[r²SCAN] CaAg2Zn10 in Fmmm: modulus of elasticity in shear = 30.3 GPa, Young's modulus of elasticity = 80.9 GPa, lateral contraction ratio ν = 0.34, volumetric mass density = 7.17 g cm⁻³, bulk modulus B = 82.0 GPa, universal anisotropy factor AU = 1.2
[r2SCAN+rVV10] orthorhombic GaY2Sb in #63: average QTAIM charge of Y = 1.65 e, average QTAIM charge of Ga = -1.50 e, average QTAIM charge of Sb = -1.80 e
[r2SCAN+rVV10] Ba2UTaS6 in R-3m: U spin moment magnitude (with SOC) = 1.43 μB
[r²SCAN] ScAu3 in Pmmn: DOS at EF with SOC = 0.39 per eV per atom
[r2SCAN+U] monoclinic SnNiCu2O4 in #10: electron effective mass at 11° from the c axis = 0.57 m_0, me* along b = 0.58 m_0, effective mass of conduction electrons along a direction inclined 11° to the reciprocal lattice vector a* = 0.62 m_0
[r²SCAN] orthorhombic NiCo2Hf2 in #71: Co spin moment magnitude (with SOC) = 0.72 μB, Ni spin moment magnitude (with SOC) = 0.23 μB
[r²SCAN] tetragonal In2Sr3F12 in #127: band-gap shift per unit pressure = 58.6 meV/GPa, theoretical volume deformation potential of the band gap aV = -4.30 eV, theoretical aV (lowest direct gap) = -4.52 eV, bulk modulus B = 73.4 GPa
[r²SCAN] cubic PtK2H6 in #225: bulk-to-shear modulus ratio = 1.83, vl = 3.02 km s⁻¹, vt = 1.70 km s⁻¹, average acoustic velocity = 1.89 km s⁻¹, ΘD = 229 K, minimum lattice contribution to the thermal conductivity = 0.59 W m-1 K-1
[r²SCAN] Ga5P3Se2S in Pmm2: effective mass of electrons = 0.25 m_0
[HSE06] NaH3 in C2/m: theoretical Eg (direct) = 4.95 eV, theoretical Eg (with SOC) = 3.94 eV
[r2SCAN+rVV10] monoclinic C8H8Br2N2O3 in #9: C11 = 22.3 GPa, C12 = 12.6 GPa, C13 = 9.0 GPa, C22 = 35.7 GPa, C23 = 10.5 GPa, C33 = 19.3 GPa
[r²SCAN] tetragonal Ga9Y2Ca in #123 (remark: metallic, and in good metals electrons carry most of the heat): bulk-to-shear modulus ratio = 1.59, vl = 4.40 km s⁻¹, vt = 2.57 km s⁻¹, average acoustic velocity = 2.85 km s⁻¹, ΘD = 316 K, minimum lattice contribution to the thermal conductivity = 0.74 W m-1 K-1